Simulation summary

Within transition-state theory on rev-vdW-DF2//r2SCAN+rVV10, the reaction O-H* + HfCp(NMe2)3 → O-Hf(C5H5)(NMe2)2* + HNMe2 (HfCp(NMe2)3 = (cyclopentadienyl)tris(dimethylamido)hafnium) at a full inhibitor layer of benzotriazole (bound by benzotriazole + OH* → C6H4N3* + H2O; 2.1 per nm²), less one molecule per cell, on amorphous SiO2 surface with an OH density of 4.1 nm⁻² (in-plane cell area 1.45 nm², pressure of the gas 10 Pa) (remark: not checked against measurements; from a constrained structure, not a true saddle; one patch of a glass that a learned potential made; the reference layer relaxed to a lower form; the slab has a lower form; with estimated vibrations) is found to have an activation energy for reaction out of the adsorbed state from the Arrhenius equation at 250 °C of 0.08 eV, a log10(k/s⁻¹) from the adsorbed state at 250 °C of 9.5, a log10(k_rev/s⁻¹) at 250 °C of 7.7 and a lg of the reactive collision probability at the surface at 250 °C of -2.3.